crystal & space group & case & method & result \\
\hline
Sc2InTe & R-3m & - & G0W0@r²SCAN & lifetime of electrons at 2 eV by G0W0 3.36 fs; inelastic mean free path of electrons at 2 eV by G0W0 0.8 nm; inelastic mean free path of electrons at 5 eV by G0W0 0.6 nm; lifetime of holes at 2 eV by G0W0 3.5 fs; inelastic mean free path of holes at 2 eV by G0W0 1.5 nm \\
As1 S1 Y2 & R$\bar{3}$m & - & G0W0@r²SCAN & lifetime of electrons at 2 eV by G0W0 6.1 fs; inelastic mean free path of electrons at 2 eV by G0W0 4.2 nm; inelastic mean free path of electrons at 5 eV by G0W0 1.0 nm; lifetime of holes at 2 eV by G0W0 26.2 fs; inelastic mean free path of holes at 2 eV by G0W0 8.4 nm \\
Ir1 Li1 Sc2 & Fm$\bar{3}$m & - & G0W0@r²SCAN & lifetime of electrons at 2 eV by G0W0 5.4 fs; inelastic mean free path of electrons at 2 eV by G0W0 1.1 nm; inelastic mean free path of electrons at 5 eV by G0W0 0.4 nm; lifetime of holes at 2 eV by G0W0 4.8 fs; inelastic mean free path of holes at 2 eV by G0W0 1.5 nm \\
Pd7 Zr1 & P4/mmm & start: r²SCAN & G0W0@r²SCAN & lifetime of electrons at 2 eV by G0W0 11.4 fs; inelastic mean free path of electrons at 2 eV by G0W0 2.8 nm; lifetime of holes at 2 eV by G0W0 2.7 fs; inelastic mean free path of holes at 2 eV by G0W0 0.7 nm; inelastic mean free path of electrons at 5 eV by G0W0 1.6 nm \\
Ti$_2$InN MAX phase & - & - & G0W0@r²SCAN & lifetime of electrons at 2 eV by G0W0 3.8 fs; inelastic mean free path of electrons at 2 eV by G0W0 0.8 nm; inelastic mean free path of electrons at 5 eV by G0W0 0.6 nm; lifetime of holes at 2 eV by G0W0 6.3 fs; inelastic mean free path of holes at 2 eV by G0W0 1.9 nm \\
In4 Li1 Sr1 & Immm & - & G0W0@r²SCAN & lifetime of electrons at 2 eV by G0W0 10.84 fs; inelastic mean free path of electrons at 2 eV by G0W0 6.3 nm; inelastic mean free path of electrons at 5 eV by G0W0 1.4 nm; lifetime of holes at 2 eV by G0W0 4.4 fs; inelastic mean free path of holes at 2 eV by G0W0 3.2 nm \\
Ni1 Pt2 Ta1 & I4/mmm & - & G0W0@r²SCAN & lifetime of electrons at 2 eV by G0W0 8.2 fs; inelastic mean free path of electrons at 2 eV by G0W0 2.5 nm; inelastic mean free path of electrons at 5 eV by G0W0 1.5 nm; lifetime of holes at 2 eV by G0W0 3.6 fs; inelastic mean free path of holes at 2 eV by G0W0 1.2 nm \\
B4 Ta3 & Immm & - & G0W0@r²SCAN & lifetime of electrons at 2 eV by G0W0 14.0 fs; inelastic mean free path of electrons at 2 eV by G0W0 9.5 nm; inelastic mean free path of electrons at 5 eV by G0W0 1.57 nm; lifetime of holes at 2 eV by G0W0 17.9 fs; inelastic mean free path of holes at 2 eV by G0W0 9.6 nm \\
multilayer Ti$_3$C$_2$ MXene & - & - & G0W0@r²SCAN & lifetime of electrons at 2 eV by G0W0 5.1 fs; inelastic mean free path of electrons at 2 eV by G0W0 1.7 nm; inelastic mean free path of electrons at 5 eV by G0W0 0.3 nm; lifetime of holes at 2 eV by G0W0 9.8 fs; inelastic mean free path of holes at 2 eV by G0W0 2.3 nm \\
C3 Hf4 & C2/m & start: r²SCAN & G0W0@r²SCAN & lifetime of electrons at 2 eV by G0W0 6.7 fs; inelastic mean free path of electrons at 2 eV by G0W0 3.3 nm; lifetime of holes at 2 eV by G0W0 8.2 fs; inelastic mean free path of holes at 2 eV by G0W0 1.9 nm; inelastic mean free path of electrons at 5 eV by G0W0 1.0 nm \\
Au1 Mg1 Zn1 & Cmcm & - & G0W0@r²SCAN & lifetime of electrons at 2 eV by G0W0 13.2 fs; inelastic mean free path of electrons at 2 eV by G0W0 13.9 nm; inelastic mean free path of electrons at 5 eV by G0W0 3.16 nm; lifetime of holes at 2 eV by G0W0 6.9 fs; inelastic mean free path of holes at 2 eV by G0W0 7.6 nm \\
Cu4 Si2 Zr3 & P$\bar{6}$2m & - & G0W0@r²SCAN & lifetime of electrons at 2 eV by G0W0 5.9 fs; inelastic mean free path of electrons at 2 eV by G0W0 1.4 nm; inelastic mean free path of electrons at 5 eV by G0W0 0.6 nm; lifetime of holes at 2 eV by G0W0 8.6 fs; inelastic mean free path of holes at 2 eV by G0W0 2.0 nm \\